Simulation summary

According to DFT-r2SCAN, Cd₅HgS₃Te₃ (#156) has a formation energy of -0.53 eV/atom.
At the SevenNet-l3i5 (machine-learned potential) level, La₂ScLuO₆ (#156) shows a formation energy of -3.40 eV/atom.
At the LAK level, MgSnP₂ (#46) (remark: doubtful: it includes the strain energy of another functional's geometry) shows a formation energy of 0.03 eV/atom.
According to PW91, WMoN₂ (#164) (remark: doubtful: it includes the strain energy of another functional's geometry) has a formation energy of -0.33 eV/atom.
According to DFT-PBE, LaYAl₂O₆ (#6) has a formation energy of -3.06 eV/atom.
At the MACE-MPA-0 (machine-learned potential) level, Sc₂MgCdGa₂O₈ (#6) shows a formation energy of -2.58 eV/atom.
According to rev-vdW-DF2, NbSi₃C₂Ge₂ (#156) has a formation energy of 0.18 eV/atom.
At the PET-OMat-S (machine-learned potential) level, NaFeH₄ (#65) (remark: doubtful: it includes the strain energy of another functional's geometry) shows a formation energy of 0.13 eV/atom.
At the DFT-r2SCAN level, GaAlNSb (#156) (remark: doubtful: it includes the strain energy of another functional's geometry) shows a formation energy of -0.11 eV/atom.
According to DFT-PBE, Mg₃ZnO₄ (#65) has a formation energy of -2.34 eV/atom.
According to DFT-PBE, GaAlN2 (P3m1) has a formation energy of -0.93 eV/atom.
At the DFT-PBEsol level, Ru₄PdNi₃Si₄ (#6) shows a formation energy of -0.50 eV/atom.
At the RPBE level, Zr₂VN (#194) (remark: doubtful: it includes the strain energy of another functional's geometry) shows a formation energy of -0.67 eV/atom.
At the MACE-MPA-0 (machine-learned potential) level, TiHf₂TaSi₄ (#47) shows a formation energy of -0.39 eV/atom.
At the DFT-r2SCAN level, AlBP₂ (#115) shows a formation energy of -0.34 eV/atom.
At the DFT-PBE level, NaIn (#12) shows a formation energy of -0.09 eV/atom.
At the PW91 level, Nb₂SeC (#44) (remark: doubtful: it includes the strain energy of another functional's geometry) shows a formation energy of -0.42 eV/atom.
According to DFT-PBE, WAl2 (Fm-3m) has a formation energy of 0.67 eV/atom.
At the PBE+D3(BJ) level, 6H-SiC (P63mc) (started as P63mc (form 2)) (remark: doubtful: it includes the strain energy of another functional's geometry) shows a formation energy of -0.32 eV/atom. Experimentally, it has a formation enthalpy of -63.5 kJ/mol (6H).
At the PET-OMat-S (machine-learned potential) level, CoAl5 (R-3c) shows a formation energy of -0.10 eV/atom.
According to DFT-PBEsol, TiNbN₂ (#12) has a formation energy of -1.60 eV/atom.
According to PBE+D3(BJ), W₂Se₃Te (#156) has a formation energy of -0.42 eV/atom.
At the SCAN level, a 2D sheet of PbSnI₄ (remark: doubtful: it includes the strain energy of another functional's geometry) shows a formation energy of -0.73 eV/atom.
According to DFT-PBEsol, Ga₃YN₄ (#8) has a formation energy of -0.69 eV/atom.